DFT results

a-MoO3 surface (4.1 OH nm⁻²) representing the native oxide of molybdenum, reaction O-H* + MoO2(acac)2 → O-MoO(OH)(acac)2* (MoO2(acac)2 = bis(acetylacetonato)dioxomolybdenum), 1.46 nm² cell
functional: optB88-vdW//r²SCAN+rVV10
remark: r2SCAN+rVV10 missed its lab check on barriers; from a constrained structure, not a true saddle; one patch of a glass that a learned potential made
activation barrier from the adsorbed state: 0.70 eV
transition-state level, with the zero of energy at the separated reactants: -1.23 eV

dissociative attachment process e + SiHClI2 → Cl + SiHI2⁻ in the gas phase
functional: PBE0-D3(BJ)//ωB97X-D3(BJ)
remark: not checked against measurements
thermochemical reaction threshold ΔE(0 K): 1.69 eV

C2H4 adsorbed on Si-terminated TaSi2(10-12)
functional: r²SCAN+rVV10//rev-vdW-DF2
remark: the same calculation in rev-vdW-DF2 missed its lab check
adsorption energy E_ads (negative = bound): -1.29 eV
formation energy referenced to gas-phase CH4 and H2: 1.33 eV

reaction Ir(EtCp)(chd)* + O* → Ir(cyclo[C(CHCH3)CHCHCHCH])(chd)* + OH* on Ir(111), chd: 1,3-cyclohexadiene
functional: RPBE//rev-vdW-DF2
remark: this method puts whole depositions too far uphill
ΔE_rxn (species adsorbed separately): -1.22 eV

clean Pt(111), reaction MoCp2H2 → C10H11Mo* + H* (by C-H scission; MoCp2H2 = bis(cyclopentadienyl)dihydridomolybdenum), 1.07 nm² cell, gas at 10 Pa
functional: transition-state theory on r²SCAN+rVV10
remark: this method missed its lab check on sticking probabilities; assumes that the H is carried off; its electronic state is in doubt; the adsorbed molecule has a nearly broken bond; with estimated vibrations
log10 of the site-normalised net rate (s⁻¹) at 150 °C, parallel reactions not considered: 3.9
log10 of the site-normalised net rate (s⁻¹) at 250 °C, parallel reactions not considered: 4.2
log10 of the site-normalised net rate (s⁻¹) at 350 °C, parallel reactions not considered: 4.1
log10 of the site-normalised net rate (s⁻¹) at 450 °C, parallel reactions not considered: 4.1

Σ53 (6-41)[11-2] symmetric tilt grain boundary in fcc Rh
functional: LAK + Landauer transport
remark: the same calculation in r2SCAN missed its lab check
Sharvin-corrected specific resistance: 0.334 fΩ m²
1 − T̄ (T̄ = mean electron transmission probability): 44.0 %
Landauer G/A: 1.317 ×10¹⁵ S/m²

wurtzite-type Al0.75Sc0.25N with yttrium substituted on 2.08% of the cation sites, stress-free, one quasi-random Al35Sc12YN48 cell
functional: DFT-r2SCAN
remark: not checked against measurements
lattice parameter a: 3.236 Å
unit-cell dimension along the c axis: 5.030 Å

monoclinic hafnia, cobalt interstitial, charge +3, spin 1, about Ci symmetry, nucleus: Co with 4 O at 1.82 to 1.84 Å and 2 Hf at 2.59 Å, part of the defect and with the most spin
functional: r²SCAN on HSE06 geometries
remark: not checked against measurements
⁵⁹Co NQCC: -66.2 MHz